compound  system  functional  remark  binding energy of the Rh 3d5/2 photoemission line (zero at the Fermi level, calibrated using one measured line) [eV]  Rh 3d5/2 core-level shift with respect to the substrate line [eV]
pristine rhodium (111) substrate  surface Rh atom (bonded to 9 Rh, and to Cl of the adsorbate; 0.1 Å above the adsorbate-free surface's top heavy atom; one of 4 alike) beside intact adsorbed Si2Cl6, θ = 1.01 nm⁻²  PBEsol ΔSCF on r2SCAN+rVV10 geometries  its lab check passed, but had no case like this; at best metastable, as a reacted form is lower  306.90  -0.32